DFT results

Q: What does the study of a defect (r²SCAN, along one configuration coordinate) give for the point defect Li_Mg in orthorhombic MgLaCsTe2S [Cmc21]?
A: The acceptor emission bandwidth at RT is 0.44 eV and the Huang-Rhys factor of the defect is 40.1.

Task: estimate the r²SCAN+rVV10 result for S on Cl's site in CuGaCOCl4 [P-1].
Answer: acceptor emission bandwidth at RT 0.49 eV

Task: estimate the the study of a defect (r²SCAN, along one configuration coordinate) result for a rubidium-on-strontium substitution ($\mathrm{Rb_{Sr}}$) in ordered Sr$_{0.5}$Ca$_{1.5}$PI [R-3m].
Answer: acceptor emission bandwidth at RT 0.34 eV and Huang-Rhys factor of the defect 13.7

Task: estimate the the study of a defect (r²SCAN, along one configuration coordinate) result for a phosphorus-on-sulfur substitution ($\mathrm{P_{S}}$) in Be$_{2}$ZnS$_{3}$ [Cmc2$_{1}$].
Answer: acceptor emission bandwidth at RT 0.47 eV and Huang-Rhys factor of the defect 9.4

Q: What does the study of a defect (r²SCAN, along one configuration coordinate) give for a potassium-on-barium substitution ($\mathrm{K_{Ba}}$) in BaSe [P6$_{3}$/mmc]?
A: The acceptor emission bandwidth at RT is 0.37 eV and the Huang-Rhys factor of the defect is 31.3.

Q: What does the study of a defect (r²SCAN, along one configuration coordinate) give for an arsenic-on-selenium substitution ($\mathrm{As_{Se}}$) in Al$_{2}$CuLiSe$_{2}$S$_{2}$ [C2]?
A: The acceptor emission bandwidth at RT is 0.34 eV and the Huang-Rhys factor of the defect is 8.7.

Task: estimate the the study of a defect (r²SCAN+rVV10, along one configuration coordinate) result for a palladium-on-silver substitution ($\mathrm{Pd_{Ag}}$) in α-AgSbS$_{2}$ [C2/c].
Answer: acceptor emission bandwidth at RT 0.37 eV and Huang-Rhys factor of the defect 32.5

Q: What does r²SCAN+rVV10 give for a beryllium-on-aluminum substitution ($\mathrm{Be_{Al}}$) in AlPoAt [Pnma]?
A: The acceptor emission bandwidth at RT is 0.27 eV.